With DFT-r2SCAN, we obtain for antipolar orthorhombic (Pbca) HfO₂ doped with 6.25 cat.% Nd, charge-compensated by oxygen vacancies on 1.56% of the O sites (in-plane lattice fixed to the polar phase's (111) plane at +2% biaxial strain, most stable orientation of this phase, one Hf₃₀Nd₂O₆₃ special quasirandom structure) (remark: not checked against measurements) an energy difference from the polar Pca2_1 film, E − E_film(Pca2_1) of -14.8 meV per formula unit.

Calculations on the non-polar Pbcn phase of HfO₂ with 6.25% of the cations replaced by La and 1.56% of the O sites vacant for charge compensation (in-plane lattice fixed to the polar phase's (001) plane at -2% biaxial strain, most stable orientation of this phase, one Hf₃₀La₂O₆₃ special quasirandom structure) with DFT-PBEsol (remark: not checked against measurements) yield an energy difference from the polar Pca2_1 film, E − E_film(Pca2_1) of 42.1 meV per formula unit.

With DFT-PBEsol, we obtain for tetragonal (P42/nmc) HfO2 with N on 3.12% of the anion sites and compensating vacancies on 1.56% of the O sites (clamped to the polar phase's (001) plane at 0% biaxial strain, in its own lowest orientation, Hf32O61N2 cell) (remark: the same calculation in r2SCAN+rVV10 missed its lab check; the tetragonal cell is distorted, and is tetragonal only on average) an energy difference from the polar Pca2_1 film, E − E_film(Pca2_1) of 56.3 meV per formula unit.

With r²SCAN+rVV10, we obtain for Ba-substituted m-phase Hf₀.₅Zr₀.₅O₂ (P21/c) with a Ba cation fraction of 6.25% and a compensating O-vacancy fraction of 3.12% (in-plane lattice fixed to the polar phase's (001) plane at -2% biaxial strain, most stable orientation of this phase, one Hf₁₅Zr₁₅Ba₂O₆₂ special quasirandom structure) (remark: not checked against measurements) an energy difference from the polar Pca2_1 film, E − E_film(Pca2_1) of -7.7 meV per formula unit.

Calculations on tetragonal (P42/nmc) HfO2 with Ti on 12.5% of the cation sites (clamped to the polar phase's (001) plane at -2% biaxial strain, in its own lowest orientation, one quasi-random Hf28Ti4O64 cell) with DFT-PBEsol (remark: the same calculation in r2SCAN+rVV10 missed its lab check; the tetragonal cell is distorted, and is tetragonal only on average) yield an energy difference from the polar Pca2_1 film, E − E_film(Pca2_1) of 19.7 meV per formula unit.

With DFT (LDA), we obtain for monoclinic (P21/c) Hf0.5Zr0.5O2 with Er on 6.25% of the cation sites and compensating vacancies on 1.56% of the O sites (clamped to the polar phase's (001) plane at +2% biaxial strain, in its own lowest orientation, one quasi-random Hf15Zr15Er2O63 cell) (remark: not checked against measurements) an energy difference from the polar Pca2_1 film, E − E_film(Pca2_1) of -66.7 meV per formula unit.

Calculations on antipolar o-ZrO₂ (Pbca) with 6.25% of cation sites occupied by La and 6.25% by Nb (in-plane lattice fixed to the polar phase's (001) plane at +2% biaxial strain, most stable orientation of this phase, one Zr₂₈La₂Nb₂O₆₄ special quasirandom structure) with HSE06 on r²SCAN+rVV10 geometries (remark: not checked against measurements) yield an energy difference from the polar Pca2_1 film, E − E_film(Pca2_1) of 2.1 meV per formula unit.

Calculations on polar orthorhombic (Pca21) ZrO2 (clamped to the polar phase's (011) plane at +1% biaxial strain, in its own lowest orientation) with DFT (LDA) (remark: not checked against measurements) yield an energy difference from the polar Pca2_1 film, E − E_film(Pca2_1) of 0.0 meV per formula unit.

Calculations on Ba-substituted m-phase Hf₀.₅Zr₀.₅O₂ (P21/c) with a Ba cation fraction of 3.12% and a compensating O-vacancy fraction of 1.56% (in-plane lattice fixed to the polar phase's (001) plane at -1% biaxial strain, most stable orientation of this phase, one Zr₁₆Hf₁₅BaO₆₃ special quasirandom structure) with DFT (LDA) (remark: not checked against measurements) yield an energy difference from the polar Pca2_1 film, E − E_film(Pca2_1) of -19.5 meV per formula unit.

With DFT (LDA), we obtain for Ba-doped polar orthorhombic ZrO₂ (Pca2₁) with Ba on 6.25% of cation sites and charge-compensating vacancies on 3.12% of O sites (in-plane lattice fixed to the polar phase's (111) plane at 0% biaxial strain, most stable orientation of this phase, one Zr₃₀Ba₂O₆₂ special quasirandom structure) (remark: not checked against measurements) an energy difference from the polar Pca2_1 film, E − E_film(Pca2_1) of 0.0 meV per formula unit.

Calculations on antipolar orthorhombic (Pbca) Hf₀.₅Zr₀.₅O₂ doped with 12.5 cat.% Y, charge-compensated by oxygen vacancies on 3.12% of the O sites (in-plane lattice fixed to the polar phase's (001) plane at 0% biaxial strain, most stable orientation of this phase, one Hf₁₄Zr₁₄Y₄O₆₂ special quasirandom structure) with DFT-PBEsol (remark: not checked against measurements) yield an energy difference from the polar Pca2_1 film, E − E_film(Pca2_1) of 0.2 meV per formula unit.

With r²SCAN+rVV10, we obtain for antipolar orthorhombic (Pbca) ZrO₂ doped with 6.25 cat.% Ga, charge-compensated by oxygen vacancies on 1.56% of the O sites (in-plane lattice fixed to the polar phase's (111) plane at +1% biaxial strain, most stable orientation of this phase, one Zr₃₀Ga₂O₆₃ special quasirandom structure) (remark: not checked against measurements) an energy difference from the polar Pca2_1 film, E − E_film(Pca2_1) of 6.7 meV per formula unit.

With r²SCAN+rVV10, we obtain for polar orthorhombic (Pca21) Hf0.5Zr0.5O2 with Zn on 3.12% of the cation sites and compensating vacancies on 1.56% of the O sites (clamped to the polar phase's (111) plane at +2% biaxial strain, in its own lowest orientation, one quasi-random Zr16Hf15ZnO63 cell) (remark: not checked against measurements) an energy difference from the polar Pca2_1 film, E − E_film(Pca2_1) of 0.0 meV per formula unit.

With DFT (LDA), we obtain for t-Hf₀.₅Zr₀.₅O₂:Sr (P42/nmc) with 3.12% Sr on the cation sublattice and 1.56% charge-compensating V_O on the O sublattice (in-plane lattice fixed to the polar phase's (001) plane at 0% biaxial strain, most stable orientation of this phase, one Zr₁₆Hf₁₅SrO₆₃ special quasirandom structure) (remark: the same calculation in r2SCAN+rVV10 missed its lab check; the tetragonal cell is distorted, and is tetragonal only on average) an energy difference from the polar Pca2_1 film, E − E_film(Pca2_1) of 33.2 meV per formula unit.

With r²SCAN+rVV10, we obtain for Y-substituted m-phase ZrO₂ (P21/c) with an Y cation fraction of 12.5% and a compensating O-vacancy fraction of 3.12% (in-plane lattice fixed to the polar phase's (001) plane at -2% biaxial strain, most stable orientation of this phase, one Zr₂₈Y₄O₆₂ special quasirandom structure) (remark: not checked against measurements; a more distorted form of the stress-free polar phase is lower) an energy difference from the polar Pca2_1 film, E − E_film(Pca2_1) of -18.9 meV per formula unit.

Calculations on antipolar orthorhombic (Pbca) Hf₀.₅Zr₀.₅O₂ doped with 12.5 cat.% Ga, charge-compensated by oxygen vacancies on 3.12% of the O sites (in-plane lattice fixed to the polar phase's (001) plane at +2% biaxial strain, most stable orientation of this phase, one Hf₁₄Zr₁₄Ga₄O₆₂ special quasirandom structure) with HSE06 on r²SCAN+rVV10 geometries (remark: not checked against measurements; the polar phase is strongly distorted) yield an energy difference from the polar Pca2_1 film, E − E_film(Pca2_1) of 51.5 meV per formula unit.